First-principles data

According to DFT-HSE06, a (11$\bar{2}$0) slab of Sr$_{2}$TeBr$_{2}$ (space group P$\bar{3}$m1, #164) (9.5 Å thick film) has a VBM depth below vacuum of 5.59 eV.
According to HSE12, bismuth-site lead (PbBi) in a sheet of Bi$_{2}$Sb$_{2}$S$_{3}$Te$_{3}$ (sublattice concentration 1/4) (remark: doubtful) has a VBM depth below vacuum of 5.57 eV.
According to DFT-PBEsol, a (010) slab of Yb$_{2}$OS$_{2}$ (space group P2$_{1}$/c, #14) (6.7 Å thick film) (remark: 4f levels left out) has a VBM depth below vacuum of 5.96 eV.
At the DFT-r2SCAN level, a (311) slab of gray tin (tin) (H-terminated 5.9 Å slab) shows a VBM depth below vacuum of 5.17 eV.
According to DFT-HSE06, a (001) slab of TaRb$_{2}$FrTe$_{4}$ (space group I$\bar{4}$2m, #121) (9.2 Å thick film) has a VBM depth below vacuum of 5.24 eV.
At the DFT-r2SCAN level, a (010) slab of Sr$_{5}$BaO$_{6}$ (space group C2/m, #12) (5.5 Å thick film) shows a VBM depth below vacuum of 2.84 eV.
At the HISS+SOC level, a (100) slab of RuCs$_{2}$O$_{2}$Cl$_{4}$ (space group I4/mmm, #139) (14.5 Å thick film) shows a VBM depth below vacuum of 8.30 eV.
At the DFT-PBEsol level, a (100) slab of Al$_{2}$In$_{3}$AsSb$_{4}$ (space group I$\bar{4}$m2, #119) (4.5 Å thick film) shows a VBM depth below vacuum of 4.82 eV.
At the DFT-PBEsol level, a (100) slab of TlCs$_{2}$Cl$_{5}$ (space group I4mm, #107) (11.6 Å thick film) shows a VBM depth below vacuum of 7.21 eV.
According to DFT-HSE06, a (100) slab of Al$_{4}$InAs$_{3}$Sb$_{2}$ (space group C2, #5) (18.8 Å thick film) has a VBM depth below vacuum of 5.35 eV.
According to DFT (LDA), a (100) thin film of TlHgCl (≈9-Å-thick layer with the outermost Cl substituted by Br, indices in the ordered crystal's lattice basis) has a VBM depth below vacuum of 5.49 eV.
At the BEEF-vdW level, a (010) slab of GeSi$_{5}$ (space group P2$_{1}$/m, #11) (H-terminated 7.7 Å slab) shows a VBM depth below vacuum of 5.06 eV.
According to DFT-PBEsol, the (010) surface of InGa3P2As2 (space group Cm) (6.0 Å film) has a VBM depth below vacuum of 5.15 eV.
According to DFT-HSE06, a two-dimensional structure of Pb$_{2}$GeBr$_{6}$ (space group P$\bar{3}$1m, #162) (1-layer) has a VBM depth below vacuum of 7.28 eV.
According to DFT-PBEsol, a (010) slab of europium(II) iodide (EuI$_{2}$) (space group P2$_{1}$/c, #14) (8.1 Å thick film) has a VBM depth below vacuum of 2.92 eV.
According to rSCAN, a (11$\bar{2}$0) slab of In$_{5}$NP$_{3}$As (space group R3m, #160) (8.1 Å thick film) has a VBM depth below vacuum of 5.48 eV.